First-principles data

Within HSE06, PbMnCdF6 (P312) (fixed PbMnZnF6 cell) is found to have a theoretical electronic band gap of 3.61 eV. Ga2BN3 (Imm2) was studied in revTPSS, where its electron effective mass equals 0.26 m0. Y4AuAsSe2 (P2/m) was studied in PET-OMAD-S (machine-learned potential), where its mean atomic volume equals 23.7 Å³ per atom. Pd3Se4 (Fd-3m) was studied in PBEsol+DMFT, where its largest local d moment surviving at long times in the paramagnet equals 0.041 μ_B, its largest instantaneous d-shell magnetic moment equals 0.963 μ_B and its quasiparticle mass enhancement equals 1.060. Within PBEsol+DMFT, TiNi3Si2 (P-6m2) (fixed VNi3Si2 cell) is found to have a largest local d moment surviving at long times in the paramagnet of 0.240 μ_B, a largest instantaneous d-shell magnetic moment of 1.650 μ_B and a quasiparticle mass enhancement of 1.271. Within TM, Ir2CdGa (Fm-3m) is found to have a mean atomic volume of 15.0 Å³ per atom. Hf2Cu2AlSiAs2 (P-4m2) was studied in mBEEF, where its E_f equals -0.53 eV atom⁻¹. Cs2MgZnP2 (P-4m2) was studied in r2SCAN, where its E_f equals -0.64 eV atom⁻¹. Within r2SCAN, Pt3Zn4 (R-3m) is found to have a ρ of 13.10 g/cm3, an average nearest-neighbor distance of 2.536 Å, an a-axis lattice constant of 4.280 Å, a c of 20.30 Å and a mean distance between the Pt site and its first-shell neighbors of 2.736 Å. ordered In0.5Al0.5P (P-4m2) (2 GPa) was studied in r2SCAN, where its hole effective mass (harmonic mean over directions) equals 0.288 m0. rock-salt MgS (Fm-3m) was studied in LDA, where its theoretical electronic band gap equals 2.57 eV. InGa3N2As2 (P3m1) was studied in AM05, where its near-Fermi-level density of states (DOS, window half-width ≈ 0.2 eV) equals 0.073 states/eV per atom.